DFT results

LAK on r2SCAN geometries predicts that a Ga atom (bonded to 4 O; to 5 O without the defect; 2.49 Å from the defect) at an O vacancy holding two H (charge +2; as one H on metal and a hydroxyl; the missing O was bonded to 2 Ga and 1 Zn; nearest metals Ga at 2.0 Å, Zn at 2.1 Å, Ga at 2.5 Å, Ga at 3.1 Å and In at 3.4 Å) in non-crystalline InGaZnO₄ (remark: such values missed their lab check; a learned potential made the glass) has a quadrupole interaction constant C_Q of the ⁷¹Ga nucleus of 15.4 MHz.
r2SCAN predicts that a Ga atom (bonded to 4 O; 3.91 Å from the defect) at an O vacancy (charge +2; the missing O was bonded to 1 In, 1 Ga and 1 Zn; nearest metals Zn at 2.1 Å, Ga at 2.7 Å, In at 2.9 Å, Zn at 3.4 Å and Ga at 3.5 Å) in amorphous multicomponent oxide with In, Ga and Zn cations in a mole ratio of 1:2:1 (remark: such values missed their lab check; a learned potential made the glass; includes a lasting rearrangement of the glass) has a quadrupole interaction constant C_Q of the ⁷¹Ga nucleus of -17.3 MHz and an EFG asymmetry parameter η of 0.83.
r2SCAN with semicore states gives a Ga atom (bonded to 4 O at 1.83 to 1.86 Å) in amorphous oxide of Ga and Zn in the atomic ratio 1:1 (quenched, defect-free, sample ID 1) (remark: such values missed their lab check; a learned potential made the glass) a quadrupole interaction constant C_Q of the ⁷¹Ga nucleus of 12.1 MHz.
HSE06 on r2SCAN geometries gives a Ga atom (neighbours O at 1.79, 1.85 and 1.87 Å; H at 1.65 Å; nearest metal Ga at 2.83 Å; 1.65 Å from the defect) at an O vacancy holding two H (charge +2; as one H on metal and a hydroxyl; the missing O was bonded to 1 In and 2 Ga; nearest metals In at 2.0 Å, Ga at 2.2 Å, Ga at 2.2 Å, Ga at 3.2 Å and In at 3.3 Å) in amorphous oxide of In and Ga in the atomic ratio 1:1 (remark: such values missed their lab check; a learned potential made the glass; the structure isn't a minimum in HSE06; the sign means little, as η is near 1) a quadrupole interaction constant C_Q of the ⁷¹Ga nucleus of -25.5 MHz and an EFG asymmetry parameter η of 0.95.
LAK on r2SCAN geometries predicts that a Ga atom (bonded to 4 O and 1 H; to 5 O without the defect; 1.97 Å from the defect) at an O vacancy holding one H (charge +1; as H on metal; the missing O was bonded to 3 Ga; nearest metals Ga at 1.8 Å, Ga at 2.0 Å, Ga at 2.2 Å, Ga at 3.1 Å and Zn at 3.1 Å) in amorphous multicomponent oxide with In, Ga and Zn cations in a mole ratio of 1:4:1 (remark: such values missed their lab check; a learned potential made the glass) has a quadrupole interaction constant C_Q of the ⁷¹Ga nucleus of 20.0 MHz.
LAK on r2SCAN geometries predicts that a Ga atom (bonded to 4 O at 1.83 to 1.87 Å) in amorphous In-Ga-Zn oxide (In:Ga:Zn = 1:3:6) (defect-free, quenched sample 2) (remark: such values missed their lab check; a learned potential made the glass) has a quadrupole interaction constant C_Q of the ⁷¹Ga nucleus of 14.5 MHz.
LAK on r2SCAN geometries gives a Ga atom (bonded to 5 O; 2.55 Å from the defect) at interstitial H (charge -1; as a hydroxyl; nearest metals Ga at 2.4 Å, Ga at 2.6 Å, Ga at 2.7 Å, Ga at 2.8 Å and Ga at 2.9 Å) in non-crystalline Ga₂O₃ (remark: such values missed their lab check; a learned potential made the glass; metals trap two of the electrons, and in HSE06 such forms are almost never as stable as charge +1; includes a lasting rearrangement of the glass) a quadrupole interaction constant C_Q of the ⁷¹Ga nucleus of 5.9 MHz.
LAK on r2SCAN geometries predicts that a Ga atom (bonded to 4 O at 1.81 to 1.88 Å) (the higher in coupling of 2 such) in amorphous oxide of In and Ga in the atomic ratio 1:5 (quenched, defect-free, sample ID 2) (remark: such values missed their lab check; a learned potential made the glass) has a quadrupole interaction constant C_Q of the ⁷¹Ga nucleus of -13.0 MHz.